GaNi4Ti (C2/m, no. 12)
functional: r2SCAN
imaginary dielectric function ε2 (interband only) at 0.5 eV: 70
imaginary dielectric function ε2 (interband only) at 0.75 eV: 56
imaginary dielectric function ε2 (interband only) at 1 eV: 37
imaginary dielectric function ε2 (interband only) at 1.25 eV: 31
imaginary dielectric function ε2 (interband only) at 1.5 eV: 23
imaginary dielectric function ε2 (interband only) at 2 eV: 22

BiNiTi (Pmma, no. 51)
functional: r²SCAN+rVV10
imaginary dielectric function ε2 (interband only) at 3 eV: 16
imaginary dielectric function ε2 (interband only) at 5 eV: 7.8

Sn2InS3 (Immm, no. 71)
functional: r2SCAN
imaginary dielectric function ε2 (interband only) at 0.5 eV: 1.4
imaginary dielectric function ε2 (interband only) at 0.75 eV: 6.1
imaginary dielectric function ε2 (interband only) at 1 eV: 34
imaginary dielectric function ε2 (interband only) at 1.25 eV: 13
imaginary dielectric function ε2 (interband only) at 1.5 eV: 12
imaginary dielectric function ε2 (interband only) at 2 eV: 17

ZrHfC (C2/m, no. 12)
functional: r2SCAN
imaginary dielectric function ε2 (interband only) at 0.5 eV: 34
imaginary dielectric function ε2 (interband only) at 0.75 eV: 30
imaginary dielectric function ε2 (interband only) at 1 eV: 26
imaginary dielectric function ε2 (interband only) at 1.25 eV: 16
imaginary dielectric function ε2 (interband only) at 1.5 eV: 10
imaginary dielectric function ε2 (interband only) at 2 eV: 13

SnGa3Sc4 (Imm2, no. 44)
functional: r2SCAN
imaginary dielectric function ε2 (interband only) at 0.5 eV: 38
imaginary dielectric function ε2 (interband only) at 0.75 eV: 24
imaginary dielectric function ε2 (interband only) at 1 eV: 20
imaginary dielectric function ε2 (interband only) at 1.25 eV: 24
imaginary dielectric function ε2 (interband only) at 1.5 eV: 25
imaginary dielectric function ε2 (interband only) at 2 eV: 16

PdGdP (P6_3/mmc, no. 194)
functional: r2SCAN
imaginary dielectric function ε2 (interband only) at 0.5 eV: 4.2
imaginary dielectric function ε2 (interband only) at 0.75 eV: 1.8
imaginary dielectric function ε2 (interband only) at 1 eV: 3.6
imaginary dielectric function ε2 (interband only) at 1.25 eV: 13
imaginary dielectric function ε2 (interband only) at 1.5 eV: 14
imaginary dielectric function ε2 (interband only) at 2 eV: 19

Y6InP2S3 (C2/m)
functional: r2SCAN
imaginary dielectric function ε2 (interband only) at 0.5 eV: 29
imaginary dielectric function ε2 (interband only) at 0.75 eV: 18
imaginary dielectric function ε2 (interband only) at 1 eV: 16
imaginary dielectric function ε2 (interband only) at 1.25 eV: 14
imaginary dielectric function ε2 (interband only) at 1.5 eV: 11
imaginary dielectric function ε2 (interband only) at 2 eV: 7.0

Zn2Cu2IrNi2 (C2/m, no. 12)
functional: r2SCAN
imaginary dielectric function ε2 (interband only) at 3 eV: 12
imaginary dielectric function ε2 (interband only) at 5 eV: 7.0

IrRh2Zr (P4/mmm, no. 123)
functional: r2SCAN
imaginary dielectric function ε2 (interband only) at 0.5 eV: 24
imaginary dielectric function ε2 (interband only) at 0.75 eV: 34
imaginary dielectric function ε2 (interband only) at 1 eV: 55
imaginary dielectric function ε2 (interband only) at 1.25 eV: 49
imaginary dielectric function ε2 (interband only) at 1.5 eV: 35
imaginary dielectric function ε2 (interband only) at 2 eV: 23

GaMoCo2 (P4/mmm, no. 123)
functional: r2SCAN
imaginary dielectric function ε2 (interband only) at 3 eV: 25
imaginary dielectric function ε2 (interband only) at 5 eV: 11

Ni2GdP2 (I4/mmm, no. 139)
functional: r2SCAN
imaginary dielectric function ε2 (interband only) at 0.5 eV: 18
imaginary dielectric function ε2 (interband only) at 0.75 eV: 29
imaginary dielectric function ε2 (interband only) at 1 eV: 36
imaginary dielectric function ε2 (interband only) at 1.25 eV: 26
imaginary dielectric function ε2 (interband only) at 1.5 eV: 18
imaginary dielectric function ε2 (interband only) at 2 eV: 15

Al7Pt4Y3 (C2/m, no. 12)
functional: r2SCAN
imaginary dielectric function ε2 (interband only) at 0.5 eV: 84
imaginary dielectric function ε2 (interband only) at 0.75 eV: 55
imaginary dielectric function ε2 (interband only) at 1 eV: 42
imaginary dielectric function ε2 (interband only) at 1.25 eV: 34
imaginary dielectric function ε2 (interband only) at 1.5 eV: 27
imaginary dielectric function ε2 (interband only) at 2 eV: 18

AlAu5Cu (Cmcm, no. 63)
functional: r2SCAN
imaginary dielectric function ε2 (interband only) at 0.5 eV: 84
imaginary dielectric function ε2 (interband only) at 0.75 eV: 62
imaginary dielectric function ε2 (interband only) at 1 eV: 53
imaginary dielectric function ε2 (interband only) at 1.25 eV: 35
imaginary dielectric function ε2 (interband only) at 1.5 eV: 21
imaginary dielectric function ε2 (interband only) at 2 eV: 15

AgNi2Sr2 (Immm, no. 71)
functional: r2SCAN
imaginary dielectric function ε2 (interband only) at 0.5 eV: 34
imaginary dielectric function ε2 (interband only) at 0.75 eV: 25
imaginary dielectric function ε2 (interband only) at 1 eV: 23
imaginary dielectric function ε2 (interband only) at 1.25 eV: 22
imaginary dielectric function ε2 (interband only) at 1.5 eV: 19
imaginary dielectric function ε2 (interband only) at 2 eV: 15

NpRu2 (Fd-3m)
functional: r2SCAN
imaginary dielectric function ε2 (interband only) at 0.5 eV: 100
imaginary dielectric function ε2 (interband only) at 0.75 eV: 72
imaginary dielectric function ε2 (interband only) at 1 eV: 62
imaginary dielectric function ε2 (interband only) at 1.25 eV: 68
imaginary dielectric function ε2 (interband only) at 1.5 eV: 47
imaginary dielectric function ε2 (interband only) at 2 eV: 36

Co6HfP4 (P-6m2, no. 187)
functional: r2SCAN
imaginary dielectric function ε2 (interband only) at 0.5 eV: 25
imaginary dielectric function ε2 (interband only) at 0.75 eV: 32
imaginary dielectric function ε2 (interband only) at 1 eV: 32
imaginary dielectric function ε2 (interband only) at 1.25 eV: 24
imaginary dielectric function ε2 (interband only) at 1.5 eV: 23
imaginary dielectric function ε2 (interband only) at 2 eV: 21